Calculated properties

Q: What does B2GP-PLYP-D3(BJ)//ωB97X-D3(BJ) give for the gas-phase dissociative electron attachment e⁻ + Ti(OMe)4(AsH3) → Ti(OMe)3(AsH3)⁻ + OCH3 (remark: not checked against measurements; a ground state's spin is unsure)?
A: The thermochemical threshold at 0 K is 4.10 eV.

Q: What does ωB97M-V/C-PCM//B3LYP-D4 give for the aqueous cleavage of the Si-C bond of Si(OH)3-CH3 (a cluster model of a low-k organosilicate) by HF (2 further explicit waters, etchant at 1 mol/L, an alternative to the lowest path found, associative path) (remark: this method missed its lab check)?
A: The ΔG‡(25 °C, largest rise from reactants or any earlier minimum) is 181.7 kJ mol⁻¹.

Q: What does harmonic transition-state theory on rev-vdW-DF2 give for OH* → H* + O* on the Si-terminated HfSi(210) surface (b < c < a setting) (remark: this method missed its lab check on barriers)?
A: The decadic logarithm of the forward rate coefficient in s⁻¹ at 200 °C is 1.5, the decadic logarithm of the forward rate coefficient in s⁻¹ at 300 °C is 3.3, the decadic logarithm of the forward rate coefficient in s⁻¹ at 400 °C is 4.6 and the common logarithm of the rate constant of the back reaction in s⁻¹ per site, at 300 °C and unit coverages is -2.6.

Q: What does HISS give for an As vacancy in zinc-blende AlAs (spin state with total moment 0 μB for defect charge +3 and 1 μB for defect charge +2) (remark: one charge is never the lowest (negative U); this method missed its lab check)?
A: The (+3/+2) level relative to the valence band maximum is 0.67 eV and the (+3/+2) level's depth below the conduction band minimum is 1.71 eV.

Q: What does RPBE on rescaled r²SCAN geometries give for a freestanding [100]-oriented nanowire, 0.58 nm in diameter, of orthorhombic HfSi₂ (hafnium silicide) (space group Cmcm, orthorhombic) (6 atoms/cell, cell formula Hf₂Si₄) (remark: not checked against measurements)?
A: The energy per atom relative to the bulk crystal at 0 K is 1.359 eV per atom and the (E − E_bulk)/A at 0 K (A the nominal surface area) is 1.92 J/m².

Task: estimate the LAK on r²SCAN geometries result for a metal with a share of the trapped electrons at an O vacancy holding one H (charge -1; with two electrons trapped on metals) in amorphous indium gallium zinc oxide with an atomic ratio of In:Ga:Zn = 2:3:1 (remark: such values missed their lab check, which had only other elements; a learned potential made the glass; some sites may ionize in a larger cell; some sites aren't minima in HSE06; some sites include a lasting rearrangement of the glass; most sites are probably less stable than at charge +1).
Answer: mean magnitude of the ¹¹⁵In quadrupolar coupling constant C_Q over the 3 sites coordinated by 5 O 230 MHz

Q: What does rev-vdW-DF2 give for SiCl₄ adsorbed on Si-terminated NbSi₂(10-12) precovered with 9.1 Cl per nm² (in-plane cell area 1.53 nm²) (remark: the surface itself rearranges; the layer rearranges into a lower form than its reference; the layer has a lower arrangement that the search missed; the search may have missed a lower arrangement of the layer; may include a further rebuilding of the surface)?
A: The total net Bader charge summed over the adsorbate atoms is 0.01 e, the change in work function due to adsorption is -0.03 eV and the upper end of the adsorbate's harmonic vibrational spectrum is 593 cm-1.

Q: What does HSE06 ΔSCF on r²SCAN geometries give for an O atom (of a hydroxyl; neighbours In at 2.21 Å (which has 5 O), In at 2.30 Å (5 O), In at 2.37 Å (6 O); H at 0.988 Å; 0.99 Å from the defect) at interstitial H (charge -1; as a hydroxyl; nearest metals In at 2.3 Å, In at 2.6 Å, In at 2.7 Å, In at 2.9 Å and In at 3.0 Å) in amorphous form of In₂O₃ (remark: a learned potential made the glass; metals trap two of the electrons, and in HSE06 such forms are almost never as stable as charge +1; includes a lasting rearrangement of the glass; without the cell's charged background, about 0.2 eV higher per unit of positive charge)?
A: The O 1s XPS binding energy shift vs. the mean over O atoms in the defect-free film is 1.25 eV.

Task: estimate the DFT (LDA) result for Y-doped ferroelectric HfO₂ (Pca21, 6.25% cation substitution, 1.56% of O sites vacant for charge compensation) with dopants filling adjacent (001) cation planes one after another (mechanically free, Hf₃₀Y₂O₆₃ cell, homogeneous polarization reversal along the pathway through the tetragonal polymorph).
Answer: Psp (half the switching charge along c) 52.2 μC/cm²

Task: estimate the r²SCAN molecular dynamics result for one impact of a neutral 25 eV Ar atom on initially bare TiN(100), after adding 8.4 Cl per nm² (impinging along the normal 0.1 Å from the top atom (Cl), path 0.10 Å from Cl raised 2.2 Å above the top and 0.10 Å from Ti at the top, 0 K substrate, depth positive below the host's top atom, negative above) (remark: one trajectory, not a mean).
Answer: Ek(projectile) at t = 62.6 fs 1.68 eV, Ek(projectile) at t = 85.7 fs 1.79 eV, Ek(projectile) at t = 108.1 fs 1.81 eV and Ek(projectile) at t = 129.8 fs 1.82 eV

Task: estimate the r²SCAN+rVV10 result for the reaction Si-H + HBr → Si-Br + H2 of one molecule with one Si-H bond in hydrogenated a-Si containing 10 atomic percent hydrogen (represented by H₁₂Si₁₀₈) (selected Si–H bond, r = 1.49 Å, low TS energy, Si (attacked) 1.49 Å from H and 2.37, 2.42, 2.48 Å from its Si neighbours, H (leaving) bound to 1 Si) (remark: barely checked against measurements; a learned potential made the glass; other bonds change too; some cells of the glass have a lower form; probably about 0.2 eV too low, to judge by coupled cluster on molecules; the highest of 3 saddles; a higher saddle may lie on the way; the gap nearly closes, so one determinant may be unreliable).
Answer: relative TS energy ΔETS (w.r.t. the gas-phase reactant and guest-free glass) 0.31 eV

Task: estimate the PBE0-D3(BJ)/SMD//B3LYP-D4 with no outer waters result for the reaction of aqueous [Ba(H₂O)₉]2+ with Cl- to form [BaCl(H₂O)₇]+ and 2 H₂O (remark: the same calculation in ωB97M-V/SMD missed its lab check; the method's mean absolute error on like measurements is 10.0 log units).
Answer: base-10 logarithm of the binding constant K at 25 °C 6.2

Task: estimate the binary-encounter-Bethe (BEB) theory on Hartree-Fock orbitals with an ωB97M-V threshold result for gaseous SbCl3(NHMe2) (name: trichloro(dimethylamine)antimony) (remark: not checked against measurements).
Answer: E(σ_max) for electron-impact ionization 70 eV

Task: estimate the r²SCAN+rVV10 result for the reaction NH3(g) + CH3* → NH2* + CH4(g) (exchange with a surface group; the molecule's H atom bonds to the surface group's C atom, and the rest of the molecule stays on the surface) at a surface Ga atom on strained H/GaN(0001) (ε∥ = −3.0%, H-covered away from the active site) (H adatoms at 0.75 per surface atom, one of them on an adjacent Ga, 0.99 nm² cell) (remark: not checked against measurements).
Answer: adsorption energy prior to reaction, negative for binding -1.98 eV, reaction energy with both reactants and products at infinite separation -0.89 eV and product-complex energy relative to the separated reactants (products adsorbed, not yet desorbed) -0.66 eV

Task: estimate the r²SCAN+rVV10 result for rutile TiO₂ with 2 Ti replaced by Al and 1 oxygen vacancy in a supercell of 8 formula units (lowest arrangement found, (110) film strained 50% of the way to the lattice of SnO2, space group P1) (remark: not checked against measurements; the film keeps a shear from its dopants' order).
Answer: imposed in-plane lattice strain via the basal cell edge (+ = tensile) 2.35 % and in-plane lattice-mismatch strain via c (negative if compressive) 4.19 %

Task: estimate the r²SCAN with a full core hole result for an O atom (neighbours Ga at 1.91 Å (which has 5 O), Ga at 1.93 Å (5 O), Ga at 1.94 Å (5 O)) in amorphous Ga2O3 (defect-free, quenched sample 5, 1 eV broadening, energy scale calibrated to ZnO's measured peak) (remark: such values missed their lab check; a learned potential made the glass).
Answer: O K-edge absorption threshold (taken at a cross-section of 0.25 Mb) 532.49 eV, O K-edge absorption centroid position in the 528–548 eV window 539.07 eV, E_peak (O K-edge XAS, peak 1 of 5) 534.4 eV, energy of the 2nd of 5 maxima in the oxygen K-edge X-ray absorption spectrum 536.7 eV, energy of the 3rd of 5 peaks in the O K-edge XAS spectrum 540.2 eV and O K-edge XAS peak position (4th of 5 peaks) 542.2 eV

Task: estimate the DFT (r2SCAN) result for InAs:Sn (F-43m, [Sn] = 1.1×10²¹ cm⁻³, 6.25% of the As sublattice) (uncharged dopants in a regular array, lattice held at its r2SCAN+rVV10 size and shape before doping, -43m symmetry at the dopant) (remark: not checked against measurements).
Answer: mean Sn nearest-neighbour bond length 2.729 Å, magnitude of the Sn off-centring from the lattice site 0.00 Å and ⟨dNN⟩ of the replaced atom in the pure host 2.634 Å

Task: estimate the RPBE on r²SCAN geometries result for a substitutional In impurity at the Nb site in tetragonal NbAl₃ intermetallic (space group I4/mmm, tetragonal) (remark: not checked against measurements).
Answer: dissolution energy of In with elemental bulk In and Nb as reference states 4.01 eV

Q: What does HSE06 on r²SCAN geometries give for an O atom (bonded to 2 In and 2 Zn; 3.60 Å from the defect) at interstitial H (charge +1; as a hydroxyl; nearest metals Zn at 2.4 Å, In at 2.5 Å, Zn at 2.6 Å, Ga at 2.8 Å and Zn at 3.5 Å) in amorphous In-Ga-Zn oxide (In:Ga:Zn = 1:3:2) (remark: such values missed their lab check; a learned potential made the glass)?
A: The ¹⁷O quadrupole coupling constant (C_Q) is -1.81 MHz.

Task: estimate the DFT (r2SCAN) result for O-vacancy defect in an a-Sn-Zn-O film composition of Sn:Zn = 1:1 (atomic) (24 sampled electron trap sites, EF at the CBM) (remark: a learned potential made the glass; not checked against measurements).
Answer: percentage of sites with q = +2 as the lowest-energy charge state 67 %, percentage of sites with q = 0 as the lowest-energy charge state 29 % and percentage of sites with q = +1 as the lowest-energy charge state 4 %

Q: What does r²SCAN+rVV10 give for oxygen vacancy near the GeO₂/Ge(001) interface (1.9 Å into the amorphous GeO2 from interface 1, total charge 0, reaction: Ge-Ge + HF → Ge-F + H-Ge) (remark: one path at one site in one model; an end point may not be fully relaxed; not checked against measurements)?
A: The forward activation energy is 1.78 eV.

Q: What does harmonic transition-state theory on rev-vdW-DF2 give for the reaction H2O* + I* → HI* + OH* on Pt(111) (remark: this method missed its lab check on barriers; probably too high; no saddle, and the path may rise further)?
A: The log₁₀(k1/s⁻¹), forward step, per site with θ = 1 for each adsorbed reactant, T = 200 °C is -9.5, the log₁₀(k1/s⁻¹), forward step, per site with θ = 1 for each adsorbed reactant, T = 300 °C is -5.6 and the log₁₀(k1/s⁻¹), forward step, per site with θ = 1 for each adsorbed reactant, T = 400 °C is -2.8.

Task: estimate the r²SCAN+rVV10//rev-vdW-DF2 result for the reaction Ru(Me-amd)2(CO)2* → Ru(Me-amd)2(CO)* + CO* on Ru(0001) precovered with 5.7 CO per nm² (1.59 nm² cell, Me-amd: N,N'-dimethylacetamidinate) (remark: the same calculation in rev-vdW-DF2 missed its lab check on clean surfaces' barriers).
Answer: forward barrier Ea,fwd, referenced to the adsorbed reactant 0.40 eV and transition-state energy relative to the gas-phase reactant -4.87 eV

Q: What does DFT (r2SCAN) give for a Ga atom (bonded to 4 O; 3.61 Å from the defect) at an O vacancy (charge 0; the missing O was bonded to 1 In and 2 Ga; nearest metals Ga at 1.3 Å, Ga at 1.8 Å, In at 2.4 Å, Ga at 3.3 Å and Ga at 3.6 Å) in a-InGaO (In:Ga = 1:5) (remark: such values missed their lab check; a learned potential made the glass)?
A: The C_Q(⁷¹Ga) is 22.6 MHz and the asymmetry parameter η of the electric field gradient tensor is 0.36.